Calculated properties

Calculations on Ga4Al4Se7S (P3m1) (at a pressure of 3 GPa) with r2SCAN-L yield a calculated band-gap energy of 1.1 eV.

Calculations on SrRhCoSnSi (Imm2) with LDA yield a formation enthalpy of -0.6 eV/atom.

When ZnGeAs2 (I-42d) is measured, the transverse speed of sound is 2.73 km/s and the Debye temperature is 263 K (from elastic constants). With PET-OMat-S (machine-learned potential), we obtain for ZnGeAs2 (P-4m2) a single-crystal elastic constant C44 of 46.44 GPa, a polycrystalline Poisson's ratio ν (Hill average) of 0.260, a vL (polycrystal) of 4.510 km s⁻¹, a transverse elastic wave velocity in the polycrystal of 2.570 km s⁻¹ and a Debye temperature derived from elastic moduli of 296.7 K.

Calculations on SnHg5SeTe5 (Pm) with HSE06 yield a calculated band-gap energy of 0.0 eV.

With HSE06, we obtain for Sn3SbO4F3 (R3) a cell volume per atom of 19 Å³/atom.

Experimentally, unstrained NiSe2 (Pa-3) has a density of 6.7948 g/cm³ (300 K). Calculations on NiSe2 (C2/m) (+2.4% isotropic strain within the (001) plane) with r2SCAN yield a cell length a of 18.73 Å, a lattice constant b of 3.667 Å, a cell parameter along the c axis of 4.807 Å, a ρ_calc of 6.537 g/cc, an avg. NN distance rNN of 2.420 Å and a shortest Ni nearest-neighbour distance of 2.406 Å.

With PET-OMAD-S+D3(BJ) (machine-learned potential), we obtain for Cs2NaLaBr2Cl4 (P4/mmm) (P4/mmm ordered phase, 33% dissimilar pairs) a total-energy difference E − E(ordered I4/mmm) of 39.24 meV/atom.

Calculations on Na3TaF8 (C2/c) with r2SCAN yield a shortest F nearest-neighbour distance of 1.992 Å and a distance from F to its farthest first-shell neighbor of 2.526 Å.